First-principles data

Within DFT (PBEsol), monoclinic ZrO2 in #14 (3-fold O lattice site) is found to have a shortest O–O distance from this O site of 2.54 Å, an O–O stretching force constant for the nearest O neighbor of 4.3 eV/Å², a d(O–O) to the 2nd nearest O of 2.58 Å and a longitudinal force constant between O and its 2nd nearest O neighbour of 4.3 eV/Å².